We ran r²SCAN on V(N)× in Sr3Be4N4Te (P4/nbm, No. 125) (N-rich) and found that its defect formation energy is 5.08 eV. When V(O)× in LiCuO2 (C2/m, No. 12) (O-rich) is calculated with r²SCAN, the defect formation energy is 2.01 eV.